Calculated properties

## TaN (tantalum nitride) in Fm-3m, No. 225, unsupported (111) film with a thickness of 0.38 nm, made, 3-layer slab, Ta-terminated on both sides
RPBE on rescaled r2SCAN geometries results
remark: not checked against measurements
excess energy over the bulk crystal (0 K, surplus atoms referred to Ta metal): 0.728 eV/atom
excess energy per nominal surface area (0 K, surplus atoms referred to Ta metal): 2.05 J/m²

## WSi2 (tungsten disilicide) in I4/mmm, No. 139, suspended 2.04 nm diameter [100]-oriented nanowire, wire stoichiometry W26Si52, 78 atoms in the 1D unit cell
r2SCAN results
remark: not checked against measurements; magnetic here, unlike the bulk, perhaps spuriously
excess energy over the bulk crystal (0 K): 0.461 eV/atom
excess energy per nominal surface area (0 K): 2.80 J/m²

## Cu3Al in Pmmn, No. 59, suspended 0.49 nm diameter [001]-oriented nanowire, 7-atom periodic unit of composition Al2Cu5, a shorter than b
RPBE on rescaled r2SCAN geometries results
remark: not checked against measurements; partly reconstructed from the ideal cut; run without spin, though it may be magnetic
excess energy over the bulk crystal (0 K, surplus atoms referred to Al metal): 0.949 eV/atom
excess energy per nominal surface area (0 K, surplus atoms referred to Al metal): 1.48 J/m²

## PtSi (platinum silicide) in Pnma, No. 62, suspended 1.17 nm diameter [100]-oriented nanowire, wire stoichiometry Pt20Si20, 40 atoms in the 1D unit cell
r2SCAN results
remark: not checked against measurements; partly reconstructed from the ideal cut
excess energy over the bulk crystal (0 K): 0.470 eV/atom
excess energy per nominal surface area (0 K): 1.46 J/m²

## PdSi (palladium monosilicide) in Pnma, No. 62, suspended 0.87 nm diameter [010]-oriented nanowire, wire stoichiometry Pd7Si7, 14 atoms in the 1D unit cell
RPBE on rescaled r2SCAN geometries results
remark: not checked against measurements
excess energy over the bulk crystal (0 K): 0.595 eV/atom
excess energy per nominal surface area (0 K): 1.38 J/m²

## TaSi2 (tantalum disilicide) in P6_222, No. 180, unsupported (0001) film with a thickness of 0.87 nm, made, 4-atomic-layer-thick film
r2SCAN results
remark: not checked against measurements
excess energy over the bulk crystal (0 K): 0.513 eV/atom
excess energy per nominal surface area (0 K): 2.49 J/m²

## Cu2Al3 in P-3m1, No. 164, suspended 0.62 nm diameter [10-10]-oriented nanowire, wire stoichiometry Al9Cu6, 15 atoms in the 1D unit cell
PBEsol on rescaled r2SCAN geometries results
remark: not checked against measurements; run without spin, though it may be magnetic
excess energy over the bulk crystal (0 K): 0.906 eV/atom
excess energy per nominal surface area (0 K): 1.56 J/m²

## Ni in Fm-3m, free-standing 0.99 nm diameter [110] nanowire, 18 atoms per repeat
RPBE on rescaled PBEsol geometries results
remark: not checked against measurements
excess energy over the bulk crystal (0 K): 0.541 eV/atom
excess energy per nominal surface area (0 K): 1.95 J/m²